[hybrid DFT (HSE06)] baddeleyite-type HfO2, (N_O + Cu_i) complex, charge +1, spin 1/2, on the O site with 3 Hf at a mean 2.08 Å, about C1 symmetry, nucleus: Hf with 6 O at 2.05 to 2.25 Å, 1 N at 2.10 Å and 1 Cu at 2.52 Å, 2.52 Å from the atom with the most spin (remark: hardly checked against measurements for such a metal; the isotropic part lacks core polarization): ¹⁷⁷Hf A-tensor eigenvalue of smallest magnitude = -6.33 MHz, ¹⁷⁷Hf principal hyperfine coupling constant (middle by magnitude) = -6.95 MHz, principal component of A(¹⁷⁷Hf) with the largest absolute value = -7.30 MHz
[hybrid DFT (HSE06)] HfZrO4 in Pc, #7, (Si_Hf + Si_Hf) complex, polar orthorhombic phase, Hf and Zr in alternate (001) planes, charge -1, spin 1/2, about C1 symmetry, nucleus: Hf with 7 O at 2.04 to 2.33 Å, 3.53 Å from the atom with the most spin (remark: hardly checked against measurements for such a metal; this charge is never the stable one; the isotropic part lacks core polarization): ¹⁷⁷Hf A-tensor eigenvalue of smallest magnitude = 6.90 MHz, ¹⁷⁷Hf principal hyperfine coupling constant (middle by magnitude) = 7.80 MHz, principal component of A(¹⁷⁷Hf) with the largest absolute value = 8.08 MHz